Computed values

- Al12CuRu [#38], substitutional zinc on the aluminum site (next to 9 Al and 2 Ru), 1 out of 48: r2SCAN density of states within about 0.4 eV of the Fermi level 0.378 states/eV per atom
- ordered ZnS0.2Se0.8 [#119]: Stillinger-Weber (force field) elastic constant C44 35.42 GPa, Poisson's ratio (Hill average) 0.314, longitudinal speed of sound in a polycrystal 4.672 km/s, transverse speed of sound in a polycrystal 2.435 km/s, elastic Debye temperature 288.5 K
- MgZrTiO5 [Amm2]: r2SCAN formation energy -3.42 eV/atom
- Hf2SnZrSi4O16 [#71]: optB86b-vdW mean electron effective mass 0.64 m_e
- Cd5STe4 [Cm], neutral Cd vacancy (site 4 of 5), 30-atom cell, from the pure elements: PBE formation energy 2.43 eV
- AlN [F-43m], (110) surface, 7.8 Å film: WC surface energy 2.43 J/m2
- rhombohedral germanium(II) selenide [#160]: PBEsol elastic constant C44 43.00 GPa, Poisson's ratio (Hill average) 0.231, longitudinal speed of sound in a polycrystal 4.102 km/s, transverse speed of sound in a polycrystal 2.427 km/s, elastic Debye temperature 286.6 K
- yttrium monoaluminate [#167]: WC (remark: doubtful: it includes the strain energy of another functional's geometry) formation energy -3.50 eV/atom; vs measured: YAlO3 (perovskite, Pnma): formation enthalpy = -1813.4 kJ/mol (298 K)